[vdW-DF-cx] Cu2IrMg4, film, in (0001) orientation,, about 14 Å thick (on the ordered crystal's own axes): calculated VBM–CBM gap = 0.00 eV
[DFT (PBEsol)] AlMn (#221), antimony dopant on an aluminum site (Sb_Al), 1 in 16: a = 2.924 Å, mean dopant–neighbour distance over the 8 closest atoms = 2.554 Å, change in cell volume per atom = 1.102 %
[HSE06 hybrid DFT] ZnAg5Sb (#123): DOS within ~0.4 eV of E_F = 0.305 states/eV per atom
[MS-B86bl] Sn2Ni3Au2 (#166), neutral gold self-interstitial (Au_i), 28-atom cell: DOS within ~0.4 eV of E_F = 0.462 states/eV per atom